According to HSE06, a Co dopant on a Zr site (CoZr) in monoclinic ZrO2 (space group P2_1/c, monoclinic) (charge 0, spin 5/2, about C1 symmetry, nucleus: Zr with 7 O at 2.05 to 2.26 Å, 3.8 Å from the atom with the most spin) (remark: hardly checked against measurements for such a metal; the isotropic part lacks core polarization) has a ⁹¹Zr anisotropic hyperfine coupling constant b (A∥ = a + 2b) of -0.60 MHz.

At the PBE0-D3(BJ) on r2SCAN+rVV10 geometries level, the reaction Si-Si + HCl → Si-Cl + H-Si of one molecule with one Si-Si bond in amorphous SiOₓ with x = 1.5 (modelled as Si44O66) (at one 2.38 Å bond picked for a low transition state, with the attacked Si bonded to 3 O and 1 Si, and the leaving Si to 2 O and 2 Si at angles of 108°, 108° and 115° to the bond) (remark: the same calculation in r2SCAN+rVV10 missed its lab check on reaction energies; the glass is a bond-switching model) shows a ΔrE relative to the infinitely separated molecule and glass, negative if exoergic of -0.82 eV.

According to r2SCAN on r2SCAN+rVV10 geometries, the reaction Si-O + HCl → Si-Cl + H-O of one molecule with one Si-O bond in amorphous Al2SiO5 (at one 1.61 Å bond picked as typical, with the attacked Si bonded to 4 O, and the leaving O to 2 Si at an angle of 144° to the bond) (remark: not checked against measurements; a learned potential made the glass; other bonds change too; the search is unsure in glasses with a metal; includes a lasting rearrangement of the glass) has an energy of the molecular precursor state relative to the gas-phase molecule plus the empty glass of -0.06 eV.

At the r2SCAN level, bulk BP (F-43m) in which Ge substitutes for 6.25% of the P (N_Ge = 2.7×10²¹ cm⁻³) (periodic charge-neutral doping, pristine r2SCAN lattice constants, SOC not included) (remark: not checked against measurements) shows a change in energy with doping of the lowest level arising from valence band edge splitting of -1.308 eV, a SW of the lowest VBM sublevel of 8 %, a dopant-induced energy shift of the second-lowest-lying state split from the valence-band edge of 0.310 eV and a spectral weight of the second-lowest sublevel of the split valence band edge of 90 %.